| Crystal | Case | Method | Remark | Result |
|---|---|---|---|---|
| SO2 adsorbed on the hydroxylated monoclinic HfO2 (-111) surface (2.3 terminal OH/nm² and 2.3 bridging OH/nm²) | molecular adsorption, coverage 0.76 nm⁻² | ωB97M-V//r2SCAN+rVV10 | not checked against measurements | adsorbate binding energy E_b (more negative = stronger binding) -1.75 eV |
| O2 adsorbed on Rh(111) already carrying 2.0 CH2CHCH2 adsorbates per square nanometre | slab area 1.01 × 10⁻¹⁴ cm² per cell | RPBE//rev-vdW-DF2 | the same calculation in rev-vdW-DF2 missed its lab check on clean surfaces | adsorption energy ΔE_ads (exothermic negative) -0.95 eV |
| AlCl3 adsorbed on α-cristobalite SiO2(101) with 2.4 OSiMe3 and 2.4 OH per nm² | coverage 0.61 per nm², intact | CCSD(T)-corrected RPA+rSE//r2SCAN+rVV10 | not checked against measurements; distant slab atoms move, so it may depend on the cell's size; one of several forms of this termination; counts from the monomer, though the vapour can be largely dimers | adsorbate binding energy E_b (more negative = stronger binding) -1.53 eV |
| N2H4/β-Mo2N(001) (mixed Mo/N termination) | - | rev-vdW-DF2 | this method missed its lab check | adsorption energy ΔE_ads (exothermic negative) -1.81 eV; E_f (vs. NH3(g), H2(g)) 0.08 eV |
| Cu(acac)2 adsorbed on Al-terminated θ-CuAl2(001) precovered with 15.9 Al per nm² | 1.83 nm² cell, acac: acetylacetonate | r2SCAN+rVV10//rev-vdW-DF2 | the same calculation in rev-vdW-DF2 missed its lab check on clean surfaces; a bond is so stretched that an adsorbate may be little more than its pieces; an adsorbed state may be short-lived; it may split as it lands | adsorption energy ΔE_ads (exothermic negative) -4.38 eV; shift in adsorption energy vs. the clean surface (positive if weaker) 0.11 eV |
| SiMeCl3 adsorbed on fluorinated α-Al2O3(0001), with 15.3 bridging F per nm² | molecular adsorption, coverage 0.73 nm⁻² | r2SCAN+rVV10 | not checked against measurements | adsorbate binding energy E_b (more negative = stronger binding) -0.33 eV |
| SiH3N(C(CH3)(NCH3))(CH3) adsorbed on Si-terminated CoSi2(111) | - | optB88-vdW//rev-vdW-DF2 | the same calculation in rev-vdW-DF2 missed its lab check | adsorption energy ΔE_ads (exothermic negative) -1.17 eV; formation energy ΔE_f with respect to gaseous CH4, NH3, SiH4 and H2 3.01 eV |
| CH3 adsorbed on Ir(111), with a quarter layer of O in fcc hollows (2×2) | coverage 0.98 per nm², intact | r2SCAN+rVV10 | not checked against measurements | adsorbate binding energy E_b (more negative = stronger binding) -2.27 eV |
| Mo(C6H6)2 on F- and NH-terminated β-Si3N4(0001) (6.0 and 6.0 per nm², respectively) | molecular adsorption, coverage 0.67 nm⁻² | ωB97M-V//r2SCAN+rVV10 | not checked against measurements | adsorbate binding energy E_b (more negative = stronger binding) -0.60 eV |
| SF6 on a Si(100)-(2×1) slab whose dimer atoms each carry one F | molecular adsorption, coverage 0.85 nm⁻² | r2SCAN+rVV10 | not checked against measurements; at best metastable, as a reacted form is lower in r2SCAN+rVV10 | adsorbate binding energy E_b (more negative = stronger binding) -0.31 eV |
| SiH3(NiPr2) adsorbed on the clean β-Ga2O3(010) surface | molecular adsorption, coverage 0.73 nm⁻² | HSE06-D3//r2SCAN+rVV10 | not checked against measurements; partly dissociated, with a bond stretched by over 18%; the surface is metastable, as it has a lower form; at best metastable, as a reacted form is lower in r2SCAN+rVV10 | adsorbate binding energy E_b (more negative = stronger binding) -1.89 eV |
| SiH3I adsorbed on the Si-terminated C54-TiSi2(111) surface precovered with 15.4 Si atoms/nm² | slab area 1.36 × 10⁻¹⁴ cm² per cell | RPBE//rev-vdW-DF2 | the same calculation in rev-vdW-DF2 missed its lab check on clean surfaces; the layer is metastable | adsorption energy ΔE_ads (exothermic negative) 0.19 eV |
| CO on the bare molybdenum (110) surface | molecular adsorption, coverage 0.89 nm⁻² | rev-vdW-DF2 | the same calculation in r2SCAN+rVV10 missed its lab check | adsorbate binding energy E_b (more negative = stronger binding) -1.97 eV |
| atomic fluorine on hydrogen-terminated germanium (111) with one hydrogen per top-layer germanium atom | coverage of 0.80 nm⁻² | rev-vdW-DF2//r2SCAN+rVV10 | not checked against measurements; a self-trapped state could be lower; the gap nearly closes, so it's sensitive to the cell and method; at best metastable, as a reacted form is lower in r2SCAN+rVV10 | adsorbate binding energy E_b (more negative = stronger binding) -3.28 eV; ΔE_ads relative to ½ F2(g) -2.10 eV |
| BuOH adsorbed on Si0.5Ge0.5(100)-(2×1), with one H on each dimer atom | molecular adsorption, coverage 0.82 nm⁻² | HSE06-D3//r2SCAN+rVV10 | not checked against measurements; one random arrangement of the alloy | adsorbate binding energy E_b (more negative = stronger binding) -0.47 eV |
| adsorbed AlCl on Al/Co-terminated CoAl(110) | - | rev-vdW-DF2 | this method missed its lab check | adsorption energy ΔE_ads (exothermic negative) -2.99 eV; formation energy, ΔE_form, using solid Al, HCl gas and H2 gas as references -2.61 eV |
| RuCpEt(CO)2 adsorbed on W(110), with half a layer of O in threefold hollows (2×1) | molecular adsorption, coverage 0.88 nm⁻² | vdW-DF2 | not checked against measurements | adsorbate binding energy E_b (more negative = stronger binding) -0.01 eV |
| CO on the (111) face of fluorinated bixbyite In2O3 with 3.4 bridging F/nm² | molecular adsorption, coverage 0.56 nm⁻² | RPBE-D3//r2SCAN+rVV10 | not checked against measurements; a bond of the surface opens | adsorbate binding energy E_b (more negative = stronger binding) 0.14 eV |
| H2 adsorbed on Ru(0001) already carrying 3.9 C2H5 adsorbates per square nanometre | slab area 1.02 × 10⁻¹⁴ cm² per cell | RPBE//rev-vdW-DF2 | the same calculation in rev-vdW-DF2 missed its lab check on clean surfaces; an adsorbed state may be short-lived | adsorption energy ΔE_ads (exothermic negative) -0.21 eV |
| SiH2Cl2 on a suspended single layer of MoS2 | molecular adsorption, coverage 0.72 nm⁻² | r2SCAN+rVV10 | not checked against measurements | adsorbate binding energy E_b (more negative = stronger binding) -0.32 eV |
| CH3NCH2 adspecies on the Al termination of RuAl(100) | - | rev-vdW-DF2 | this method missed its lab check | adsorption energy ΔE_ads (exothermic negative) -1.63 eV; formation energy taking CH4(g), NH3(g) and H2(g) as reference states 1.47 eV |
| bis(1-dimethylamino-2-propoxo)nickel adsorbed on bare Cu(111) | molecular adsorption, coverage 0.67 nm⁻² | rev-vdW-DF2 | the same calculation in r2SCAN+rVV10 missed its lab check; partly dissociated, with a bond stretched by over 18% | adsorbate binding energy E_b (more negative = stronger binding) -1.65 eV |
| H2 adsorbed on Si-terminated tetragonal MoSi2(112) precovered with 12.1 Si per nm² | 1.24 nm² cell | RPBE//rev-vdW-DF2 | the same calculation in rev-vdW-DF2 missed its lab check on clean surfaces | adsorption energy ΔE_ads (exothermic negative) 0.02 eV; shift in adsorption energy vs. the clean surface (positive if weaker) 0.00 eV |
| NO adsorbed on AlN(0001), with NH2 on three in four of the top Al atoms and NH3 on the rest | coverage 1.00 per nm², intact | ωB97M-V//r2SCAN+rVV10 | not checked against measurements; the slab has an unscreened polarization field | adsorbate binding energy E_b (more negative = stronger binding) -0.11 eV |
| C2H4 adsorbate on 4H-SiC(0001) with a complete Si–H termination layer | molecular adsorption, coverage 1.02 nm⁻² | HSE06-D3//r2SCAN+rVV10 | not checked against measurements | adsorbate binding energy E_b (more negative = stronger binding) -0.19 eV |
| adsorption system of H2O2 on hydroxylated TiO2(001) (anatase), 4.7 terminal OH nm^-2 | molecular adsorption, coverage 0.78 nm⁻² | rev-vdW-DF2//r2SCAN+rVV10 | not checked against measurements; the real surface's reconstruction is left out | adsorbate binding energy E_b (more negative = stronger binding) -0.61 eV |
| AlMe2Cl adsorbed on hydroxylated monoclinic ZrO2(001), with 7.5 bridging OH per nm² | molecular adsorption, coverage 0.93 nm⁻² | RPBE-D3//r2SCAN+rVV10 | not checked against measurements; counts from the monomer, though the vapour can be largely dimers | adsorbate binding energy E_b (more negative = stronger binding) -1.71 eV |